First-principles data

Formula  Case  Method  Remark  Result
wurtzite AlN with 8.33% La on the cation sublattice  cell and ions relaxed to zero stress, one Al$_{44}$La$_{4}$N$_{48}$ SQS cell, single ferroelectric domain  DFT-LDA  the same calculation in r2SCAN+rVV10 missed its lab check  d33 piezoelectric coefficient 7.4 pm/V; d31 piezoelectric coefficient -3.2 pm/V; d15 piezoelectric coefficient -5.4 pm/V; effective d33,f of a film clamped by its substrate, along c 5.15 pm/V
Sn at the Cu/TiN coincidence phase boundary with (111) planes facing each other and Ti-terminated TiN  area per solute 0.66 nm², supercell with 4:3 surface cells, rotation angle 30°, in-plane strains in TiN of -2.4% and -2.4%  r²SCAN  not checked against measurements; an idealized interface, with no sites tried inside the TiN; the conductor would break within itself first  solute free-surface segregation energy, Cu fracture surface vs bulk Cu substitutional site (negative if favourable) -1.51 eV
isolated system of one neutral arsenic atom and one neutral tin atom  head-on impact, CM-frame energies, lowest electronic state obtained  scalar-relativistic r2SCAN  not checked against measurements  distance of closest approach at 1 eV 1.866 Å; distance of closest approach at 3 eV 1.786 Å; distance of closest approach at 10 eV 1.620 Å; distance of closest approach at 30 eV 1.401 Å; distance of closest approach at 100 eV 1.130 Å; distance of closest approach at 300 eV 0.899 Å
CH4 adsorbed on amorphous InGaZnO4 with 6.9 OH per nm²  coverage 0.86 per nm², intact  HSE06-D3//r2SCAN+rVV10  not checked against measurements; one small patch, and a learned potential made the glass; the surface is metastable, as it has a lower form  adsorption energy (negative if bound) -0.28 eV
gas-phase EI fragmentation S$_{2}$Cl$_{2}$ + e⁻ → [SCl]⁺ + SCl + 2e⁻  parent molecule: disulfur dichloride  B2GP-PLYP-D3(BJ)//ωB97X-D3(BJ)  not checked against measurements  thermodynamic threshold (T = 0 K) 12.10 eV
the gas-phase dissociative electron attachment e⁻ + V(SiH3)Cl3 → VCl3 + SiH3⁻  -  PBE0-D3(BJ)//ωB97X-D3(BJ)  not checked against measurements  thermodynamic threshold (T = 0 K) 0.03 eV
amorphous In-Ga-Zn oxide (In:Ga:Zn = 2:1:1)  O atom (bonded to 2 In, 1 Ga and 1 Zn; 2.74 Å from the defect) at interstitial H (charge -1; as H on metal; nearest metals In at 1.8 Å, Zn at 1.9 Å, Zn at 1.9 Å, Zn at 2.3 Å and Ga at 3.2 Å)  r²SCAN  such values missed their lab check; a learned potential made the glass; usually not the lowest form at this charge  ¹⁷O C_Q -2.25 MHz; EFG asymmetry parameter η 0.79
Si(110) surface with its remaining dangling bonds terminated by H  reaction Si2H6(g) → SiH3* + SiH3* (dissociative adsorption; SiH3 goes to the Ge atom and SiH3 to the Si atom) at two bonded surface atoms (bare Si and bare Ge), cell cross-section 1.25 nm² parallel to the surface  transition-state theory on HSE06-D3(BJ)//r2SCAN+rVV10  r2SCAN+rVV10 missed its lab check on barriers  log10 r (r in s⁻¹ per free site), from the gas phase at 1 Torr and 400 °C 1.7; log10 r (r in s⁻¹ per free site), from the gas phase at 1 Torr and 600 °C 1.6; log10 r (r in s⁻¹ per free site), from the gas phase at 1 Torr and 800 °C 1.7; log10 r (r in s⁻¹ per free site), from the gas phase at 1 Torr and 1000 °C 1.7; log10 k (s⁻¹) for barrier crossing from the adsorbed state, 400 °C 8.3; log10 k (s⁻¹) for barrier crossing from the adsorbed state, 600 °C 9.1
dissociative electron capture by gaseous Rh(C$_{2}$H$_{4}$)(CO) to form the Rh(CO)⁻ anion and neutral C$_{2}$H$_{4}$  -  B2GP-PLYP-D3(BJ)//ωB97X-D3(BJ)  not checked against measurements  thermodynamic threshold (T = 0 K) -0.20 eV
gas-phase negative ion formation via e⁻ + MoO$_{2}$H$_{2}$ → MoO$_{2}$H + H⁻  -  CCSD(T)//ωB97X-D3(BJ)  not checked against measurements; some of this molecule's thresholds have a large triples correction  thermodynamic threshold (T = 0 K) 2.32 eV
gas-phase dissociation CHF2CN⁻ (much stretched) → CF2CN + H⁻  parent molecule: difluoroacetonitrile  ωB97M-V//ωB97X-D3(BJ)  not checked against measurements; the ion is at best metastable; a dipole-bound anion wouldn't show in this basis  ΔE of dissociation at 0 K 3.12 eV
polar orthorhombic ZrO$_{2}$ with Ti substituting for 6.25% of the cations  film orientation (001), biaxial strain -3%, one Zr$_{30}$Ti$_{2}$O$_{64}$ SQS, switching path: uniform, polar ↔ spacer layer swap  GGA-PBEsol  the same calculation in r2SCAN+rVV10 missed its lab check; real films switch at far lower fields  intrinsic coercive field for forward switching, from the steepest slope of the energy path 12.4 MV/cm; ideal coercive field from the steepest point of the switching energy profile, backward 12.3 MV/cm